According to HSE06-D3(BJ)//r²SCAN+rVV10, the reaction [C6H7N]* + HfCl4 → [C6H7N]·HfCl4 at a full inhibitor layer of aniline (bound by aniline → aniline*; 3.3 per nm²) on amorphous HfO₂ surface with 6.7 F atoms per nm² (1.19 nm² cell) (remark: not checked against measurements; an unconfirmed saddle; one patch of a glass that a learned potential made; the slab has a lower form) has an activation barrier relative to the adsorbed state of 0.59 eV.